First-principles data

formula & symmetry & system & method & remark & hole mass (harmonic mean over directions) [m_e] \\
\hline
AgScSSe & Cc & - & mBJ & doubtful & 1.332 \\
tantalum pentoxide & Pmmn & -1.5% axial strain in the [001] direction & PBEsol & doubtful & 2.094 \\
TaNbSb2O10 & Pm & - & PBEsol+U & - & 1.859 \\
Mg2HfSiO6 & R3 & - & PBEsol & doubtful & 2.742 \\